clean Ru(0001) versus OH/NH-terminated β-Si3N4(0001) (6.0 and 6.0 nm⁻², respectively), initial uptake of (1-ethyl-1,4-cyclohexadiene)(ethylbenzene)ruthenium with no inhibitor, precursor at 10 Pa
functional: transition-state theory on r2SCAN+rVV10 (no better than guessing on published processes)
remark: this method missed its lab check on sticking probabilities; first steps on ideal surfaces, not a film's selectivity; the limits are for a further step that takes 1 s or no time; the slab has a lower form; this approach missed its lab check on selectivity; uptake on Ru(0001) may be too high; uptake on hydroxylated Si3N4 may be too low
lower limit of log10 of the uptake rate on Ru(0001) over that on hydroxylated Si3N4 at 150 °C: 9.2
lower limit of log10 of the uptake rate on Ru(0001) over that on hydroxylated Si3N4 at 250 °C: 8.6
lower limit of log10 of the uptake rate on Ru(0001) over that on hydroxylated Si3N4 at 350 °C: 8.2
upper bound of log10 of the Ru(0001)-to-hydroxylated-Si3N4 uptake-rate ratio at 150 °C: 17.0
upper bound of log10 of the Ru(0001)-to-hydroxylated-Si3N4 uptake-rate ratio at 250 °C: 17.6
upper bound of log10 of the Ru(0001)-to-hydroxylated-Si3N4 uptake-rate ratio at 350 °C: 18.0